Simulation summary

cubic In2O3, Cu atom occupying an In lattice site (Cu_In), charge 0, spin 1, on the In site with 6 O at a mean 2.18 Å, about S6 symmetry, nucleus: In with 6 O at 2.13 to 2.24 Å, 3.81 Å from the atom with the most spin, mean of 6 alike by r²SCAN on HSE06 geometries (remark: the sign means little, as η is near 1) => quadrupole coupling eQVzz/h of ¹¹⁵In 110 MHz
hexagonal LaPdPb (space group P-62m), r2SCAN-optimized geometry by hybrid DFT (HSE06) => ballistic conductance per area (across the (0001) plane) 0.237 ×10¹⁵ S/m², ballistic conductance per area (across the (10-10) plane) 0.136 ×10¹⁵ S/m², ballistic conductance per area (across the (11-20) plane) 0.136 ×10¹⁵ S/m², ballistic conductance per area (across the (10-11) plane) 0.226 ×10¹⁵ S/m²
organosilicate glass (SiCOH) with one methyl group to each Si (modelled as Si22C22O33H66), reaction Si-O + H2O → Si-OH + H-O of one molecule with one Si-O bond, at one 1.65 Å bond picked for a low transition state and for a low product, with the attacked Si bonded to 3 O and 1 C, and the leaving O to 2 Si at an angle of 128° to the bond by rev-vdW-DF2 on r²SCAN+rVV10 geometries (remark: not checked against measurements; the glass is a bond-switching model) => energy of the molecule beside the bond before it reacts (relative to the free gas and the empty glass) -0.37 eV
HF-treated Al2O3(0001) (alpha phase, bare before treatment, 5.1 molecules adsorbed per nm²), A = 1.37 nm² per surface cell by r²SCAN+rVV10 (remark: a rebuilt layer, which a real surface needn't reach; from a provisional projection) => mean H-O ICOHP (added H bonded to 1 O) -9.26 eV, mean H-O bond order ICOBI (added H bonded to 1 O) 0.78
amorphous In-Ga-Zn oxide (In:Ga:Zn = 5:1:3), In atom (bonded to 6 O; 2.90 Å from the defect) at interstitial H (charge +1; as a hydroxyl; nearest metals Zn at 2.4 Å, In at 2.7 Å, In at 2.9 Å, In at 2.9 Å and In at 2.9 Å) by HSE06 on r²SCAN geometries (remark: such values missed their lab check, which had only other elements; a learned potential made the glass; includes a lasting rearrangement of the glass) => quadrupole coupling C_Q of ¹¹⁵In -194 MHz
clean TiN(100) surface, MoO2Cl2 adsorbed on a full inhibitor layer of benzenethiol (bound by PhSH → C6H5S* + ½ H2; 2.8 per nm²), slab cell with a surface area of 1.78 nm² by transition-state theory on r²SCAN+rVV10 (remark: not checked against measurements; with estimated vibrations) => Arrhenius activation energy of molecular desorption (400 °C) 1.49 eV, log10 of the prefactor of molecular desorption in s⁻¹ (400 °C) 19.1, log10 of the rate constant of molecular desorption in s⁻¹ (250 °C) 4.7, log10 of the rate constant of molecular desorption in s⁻¹ (400 °C) 8.0, log10 of the rate constant of molecular desorption in s⁻¹ (550 °C) 10.0
P-doped amorphous SiO2 (PSG) with eight Si atoms for every P atom (simulation cell Si32P4O74), one HF molecule, site of lowest insertion energy in one supercell, nearest atom of the unperturbed glass 2.43 Å from its center, tightest contact H–O 1.53 Å by PBE0-D3(BJ) on r²SCAN+rVV10 geometries (remark: not checked against measurements; the glass is a bond-switching model) => solution energy (from the free gas, negative if bound) -0.69 eV
4H-SiC (space group P63mc), Cl–vacancy complex (Cl_C–V_Si), 4H polytype, charge +2, spin 3/2, on the hexagonal site of Si and the quasi-cubic site of C, about Cs symmetry, nucleus: Si with 4 C at 1.85 to 1.90 Å, 1.85 Å from the atom with the most spin, mean of 2 alike by PBEsol on HSE06 geometries (remark: a state with opposed spins is lower; the ground state is unsure; the isotropic part lacks core polarization) => isotropic ²⁹Si hyperfine coupling a 8.50 MHz, axial ²⁹Si hyperfine coupling b (A∥ = a + 2b) -0.11 MHz
gaseous [Ga(SH)3]2 by PBE0-D3(BJ) => shortest Ga-S distance (centre to ligand) 2.201 Å, longest Ga-S distance (centre to ligand) 2.409 Å, intrinsic atomic orbital charge on the central Ga 0.47 e, Bader charge on the central Ga 1.33 e, distance between the two central atoms 3.176 Å
AlF2 adsorbed on the (110) facet of Al3Ta with Al as the terminating layer by RPBE//rev-vdW-DF2 (remark: the same calculation in rev-vdW-DF2 missed its lab check) => formation energy (against Al(s), HF(g) and H2(g)) -3.12 eV
InGaZnO4 in the amorphous state, Zn atom (bonded to 5 O; to 4 O without the defect; 3.43 Å from the defect) at an O vacancy holding one H (charge -1; as H on metal; the missing O was bonded to 2 In and 2 Zn; nearest metals Zn at 1.6 Å, Zn at 2.2 Å, In at 2.3 Å, In at 2.6 Å and Zn at 3.1 Å) by HSE06 on r²SCAN geometries (remark: such values missed their lab check; a learned potential made the glass; it may ionize in a larger cell; metals trap two of the electrons, and in HSE06 such forms are almost never as stable as charge +1; includes a lasting rearrangement of the glass) => quadrupole coupling C_Q of ⁶⁷Zn 24.6 MHz
Si, Au–H complex (Au_Si–H_i), q = -2, C3v by RPBE at r²SCAN's lattice => bond length H-Au (at the defect, 64-site cell, one k-point) 1.643 Å
wurtzite GaN with 16.7% Zn and 8.33% Nb on the cation sublattice, no applied stress, one SQS realization with cell contents Ga36Zn8Nb4N48, uniformly poled (one domain) by r²SCAN+rVV10 (remark: not checked against measurements) => elastic constant C11 318 GPa, elastic constant C12 135 GPa, elastic constant C13 105 GPa, elastic constant C33 340 GPa, elastic constant C44 81 GPa
gaseous LaCl3(NH3), name: amminetrichlorolanthanum by ωB97M-V//ωB97X-D3(BJ) (remark: not checked against measurements) => vertical ionization energy 10.83 eV, adiabatic ionization energy 9.77 eV, vertical electron affinity 0.24 eV, adiabatic electron affinity 0.63 eV, anion vertical detachment energy 1.11 eV
rutile SnO2 (space group P42/mnm), F–vacancy complex (F_O–V_Sn), charge -2, spin 1/2, about C1 symmetry, nucleus: Sn with 6 O at 1.97 to 2.10 Å, 5.05 Å from the atom with the most spin by hybrid DFT (HSE06) (remark: the isotropic part lacks core polarization) => principal ¹¹⁹Sn hyperfine value (smallest in size) 10.6 MHz, principal ¹¹⁹Sn hyperfine value (middle in size) 13.2 MHz, principal ¹¹⁹Sn hyperfine value (largest in size) 13.2 MHz
amorphous InGaZnO_x (In/Ga/Zn molar ratio 2/1/1), Ga atom (neighbours O at 1.82, 1.83 and 1.90 Å; H at 1.59 Å; nearest metal Ga at 3.07 Å; 1.59 Å from the defect) at an O vacancy holding one H (charge -1; as H on metal; the missing O was bonded to 2 In and 1 Ga; nearest metals In at 1.9 Å, Ga at 2.1 Å, In at 2.3 Å, Zn at 2.7 Å and Zn at 3.2 Å) by DFT (r2SCAN) (remark: such values missed their lab check; a learned potential made the glass; it may ionize in a larger cell; metals trap two of the electrons, and in HSE06 such forms are almost never as stable as charge +1; the sign means little, as η is near 1) => quadrupole coupling C_Q of ⁷¹Ga 14.9 MHz, field-gradient asymmetry η 0.90
gaseous AlFI2, name: fluorodiiodoaluminium by r²SCAN-D4//ωB97X-D3(BJ) => adiabatic ionization energy 9.57 eV
gas-phase reaction VO(NMe2)3 → VO(NMe2)2 + NMe2 by PBE0-D3(BJ) => V-N distance to the leaving ligand in the reactant 1.847 Å, total Wiberg-Mayer bond order to the leaving ligand 0.95, relaxed force constant of the bond that breaks 341 N/m, Bader charge on the leaving ligand in the reactant -0.42 e, electronic dissociation energy to unrelaxed fragments 316 kJ/mol
clean Ru(0001), reaction HfCp(NMe2)3 → Hf(C5H5)(NMe2)2* + NMe2* (HfCp(NMe2)3 = (cyclopentadienyl)tris(dimethylamido)hafnium) at a full inhibitor layer of ethanol (bound by EtOH → C2H5O* + ½ H2; 5.7 per nm²), slab cell with a surface area of 1.57 nm² by rev-vdW-DF2//r²SCAN+rVV10 (remark: not checked against measurements; an unconfirmed saddle; includes a rearrangement of the surface; the inhibitors move aside, over an unknown barrier) => transition-state energy (relative to the separated reactants) 1.40 eV, activation barrier (from the adsorbed state) 1.95 eV, shift of the transition-state energy by the inhibitor (inhibited less uninhibited surface, each at its best site) 3.17 eV
oxidation of the Si–Si bond in the silicon cluster model SiHF2-SiH3 by HO2⁻ in aqueous solution, 3 more waters included explicitly, 1 mol dm⁻³ etchant, oxidation proceeds stepwise by DLPNO-CCSD(T)/CBS//B3LYP-D4 plus ωB97M-V/SMD solvation (remark: this method missed its lab check; no saddle was found, so a constrained structure stands in for it; in ωB97M-V/SMD it lies below a neighboring minimum, so is no barrier from that side) => Gibbs energy of the first transition state relative to the separated reactants (Si-O forms, 25 °C) 16.7 kJ/mol
CH3Cl adsorbate on a Si/Ti-terminated (131) slab of C54-type TiSi2 (bulk axes a < b < c) by detailed balance with unit sticking on optB88-vdW//rev-vdW-DF2 (remark: the same calculation in rev-vdW-DF2 missed its lab check on binding energies) => log10 of the desorption rate constant in s⁻¹ (200 °C) 5.5, log10 of the desorption rate constant in s⁻¹ (300 °C) 7.1, log10 of the desorption rate constant in s⁻¹ (400 °C) 8.2
RuAl (space group Pm-3m), free-standing 1.84 nm diameter [100] nanowire, 60 atoms per repeat, as Al30Ru30 by DFT (r2SCAN) (remark: magnetic here, unlike the bulk, perhaps spuriously) => mean change in bond length on relaxing from the ideal cut -0.8 %, largest distance between nuclei across the wire 17.8 Å
monoclinic (P21/c) HfO2 with Co on 6.25% of the cation sites and compensating vacancies on 3.12% of the O sites, stress-free, one quasi-random Hf30Co2O62 cell by r²SCAN+rVV10 (remark: not checked against measurements) => Hill bulk modulus 198 GPa, Hill shear modulus 95 GPa
wurtzite GaN with 12.5% Zn and 12.5% Hf on the cation sublattice, 0 GPa, one Ga36Zn6Hf6N48 quasirandom supercell, lowest of the unconstrained ferroelectric switching paths found, 48 formula units by r²SCAN+rVV10 (remark: not checked against measurements) => switching barrier 92.9 meV per formula unit
electron-impact ion-pair formation from gas-phase CoF2Cl giving CoFCl⁺ and F⁻ by r²SCAN-D4//ωB97X-D3(BJ) (remark: not checked against measurements) => thermochemical threshold energy at 0 K 10.49 eV
reaction iPr-dad* → CH3CH(CH2)NCHCHNCH(CH3)CH3* + H* on Ni-terminated δ-Ni2Si(100) (axes b < a < c), iPr-dad: 1,4-diisopropyl-1,4-diazabutadiene by rev-vdW-DF2 => C-H distance in the transition state (breaking bond) 1.66 Å, magnitude of the transition state's imaginary frequency (rigid slab) 637 cm-1, net Bader charge on the adsorbate in the transition state -1.08 e, zero-point correction to the forward barrier -0.13 eV
AlN(10-10), with one OH on each top Al and one H on each top N, after adsorbing 8.6 HCl per nm², A = 0.93 nm² per surface cell by r²SCAN+rVV10 (remark: a rebuilt layer, which a real surface needn't reach; the starting surface has a lower form) => mean Bader charge (added H bonded to 1 O) 0.64 e, mean H-O bond length (added H bonded to 1 O) 1.014 Å
Cu substituting for Al at the Σ11 (113)[1-10] symmetric tilt grain boundary in L12 Al3Sc, one solute atom per 1.11 nm² by RPBE (remark: not checked against measurements) => Rice-Wang change in the work of separation per solute atom (negative if embrittling) (solute at its most stable site on either fracture surface) -0.08 eV
Al5Mo (space group R-3c), stoichiometric crystal by PBEsol + transition-state theory with r²SCAN vibrations (remark: the same calculation in r2SCAN missed its lab check on diffusion in compounds; a lower path may exist) => Arrhenius activation energy at 300 °C of the net-transport (not tracer) diffusivity of Mo (along c) 5.23 eV, log10 of the net-transport (not tracer) diffusivity of Mo in cm²/s at 100 °C (along c) -68.7, log10 of the net-transport (not tracer) diffusivity of Mo in cm²/s at 300 °C (along c) -44.1, log10 of the net-transport (not tracer) diffusivity of Mo in cm²/s at 400 °C (along c) -37.3
substitutional Nb on the W site in amorphous WN, avg. over sites by PBEsol on r²SCAN geometries (remark: not checked against measurements; a learned potential made the glass) => substitution energy (against bulk Nb and bulk W) -1.50 eV
Y/Ta co-substituted Pca2₁ ZrO2 (Y on 3.12% of cation sites, Ta on 3.12% of cation sites), at zero stress, one Zr30YTaO64 SQS realization, spatially uniform switching, roles of polar and spacer layers exchanged by r²SCAN+rVV10 => mean travel of the anions relative to the cations 0.573 Å, effective charge of an anion over its travel -1.97 e
Mg-doped wurtzite ZnO with Mg on 33.3% of cation sites, (0001) film, in-plane biaxial strain -2%, a single quasi-random Zn32Mg16O48 configuration by DFT (PBEsol) (remark: not checked against measurements) => static permittivity perpendicular to c (at fixed strain) 7.76, static permittivity along c (at fixed strain) 8.51